DFT results

An In atom (neighbours O at 2.09, 2.13, 2.21, 2.22 and 2.40 Å; H at 2.00 Å; nearest metal In at 3.35 Å; 2.0 Å from the defect) at interstitial H (charge -1; as H on metal; nearest metals In at 2.0 Å, In at 2.0 Å, In at 2.6 Å, In at 2.8 Å and In at 3.4 Å) in amorphous form of In$_2$O$_3$ was studied in HSE06 on r²SCAN geometries (remark: such values missed their lab check, which had only other elements; a learned potential made the glass; usually not the lowest form at this charge), where its ¹¹⁵In quadrupolar coupling constant C_Q equals 253 MHz and its EFG asymmetry parameter η equals 0.47.
The reaction HfCl2* + F* + HCl(g) → HfCl3* + HF(g) at a top Hf atom (originally bonded to 6 F) on amorphous HfOF2 (1.39 nm² cell) was studied in r²SCAN+rVV10 (remark: not checked against measurements; one site of one small amorphous model), where its energy change on ligand uptake equals 0.31 eV.
The jump of one host Al atom into a neighboring Al vacancy in CuAl2 (I4/mcm) (2.85 Å jump with fractional vector 0.18, 0.18, -0.5) was studied in r²SCAN + a wind-force scattering model (remark: this method missed its lab check), where its K (= Z*$_w$·ρ, j ∥ jump direction, negative along the electron flow) equals -92 uOhm cm, its K (= ρ·Z$_{wind}$, j ∥ c, negative along the electron flow) equals -94 uOhm cm and its electron-wind parameter K, effective wind charge number multiplied by resistivity, current in the basal plane perpendicular to c (negative sign: push along the electron flow) equals -87 uOhm cm.
Within DFT (r2SCAN), diffusion of interstitial In in 3C-carborundum (path: the lowest for long-range travel, charge +3) (remark: not checked against measurements) is found to have a migration energy of 3.59 eV, a migration volume (positive if pressure raises the barrier) of 2.5 Å^3, a minimum ∂E$_m$/∂ε$_{biax}$ over orientations, (001) plane, tensile strain positive of -143 meV/%, a strain derivative of the migration barrier for biaxial strain in the (001) plane (tensile positive), maximum over orientations of -1 meV/%, a (∂E$_m$/∂ε)_min over orientations, uniaxial stress along [110], tension positive of -182 meV/% and an upper limit over orientations of the slope of hopping barrier versus tensile strain, uniaxial loading along [110] of 76 meV/%.
Sc$_{i}$ in diamond cubic elemental silicon (N↑ − N↓ equivalent to 2 μB at q = +1 and 3 μB at q = 0) was studied in DD-r²SCAN (remark: the spin is unsure; such values missed their lab check), where its photon energy of vertical emission on electron capture at charge +1, if radiative equals 0.22 eV, its vertical photoionization energy for electron emission from charge state 0 equals 0.33 eV, its E$_{em}$^vert (h⁺ capture, initial q = 0) equals 0.82 eV and its vertical photoionization energy for hole emission from charge state +1 equals 0.92 eV.
Within transition-state theory on rev-vdW-DF2//r²SCAN+rVV10, the reaction [C5H6O2]H* + Ti(NMe2)4 → [C5H6O2]Ti(NMe2)3* + HNMe2 (Ti(NMe2)4 = tetrakis(dimethylamido)titanium) at a full inhibitor layer of acetylacetone (enol) (bound by Hacac → C5H7O2* + ½ H2; 2.5 per nm²) on clean Ru(0001) surface (1.57 nm² supercell, gas pressure 10 Pa) (remark: not checked against measurements; with estimated vibrations) is found to have a log10(r$_{net}$ / s⁻¹) per site at 150 °C, competing reactions neglected of -3.9, a log10(r$_{net}$ / s⁻¹) per site at 250 °C, competing reactions neglected of -4.4 and a log10(r$_{net}$ / s⁻¹) per site at 350 °C, competing reactions neglected of -4.8.
Within DFT (r2SCAN), the nickel interstitial migrating along the Σ5 (210)[001] symmetric tilt boundary in a bicrystal of CsCl-type NiAl (remark: not checked against measurements) is found to have a migration energy along [001] of 0.50 eV, a migration energy along [1$\bar{2}$0] of 1.21 eV, a minimum migration barrier over directions, relative to the bulk value of 0.28 eV and a migration barrier in the easiest direction minus the bulk's, plus the segregation energy of -2.74 eV.
Within DFT (r2SCAN), Ta$_{Al}$ in wurtzite aluminium nitride (charge +2, atom: Al with 4 N at 1.85 to 1.96 Å, 3.1 Å from the defect) is found to have a ground-state Bader charge of Al of 2.40 e and a change in Al Bader charge relative to the perfect crystal of 0.00 e.